Calculated properties

Crystal	Symmetry	Case	Functional	Result
orthorhombic In3GaP3Sb	Amm2, no. 38	(010) surface plane, 16.7 Å film	PBEsol	electron affinity χ 4.34 eV
monoclinic ScBi2SbTe6	Pm, no. 6	As substitutional on Te (As_Te) (site 1 of 6), 1 in 24	MACE-MPA-0+D3(BJ) (machine-learned potential)	substitution energy 0.72 eV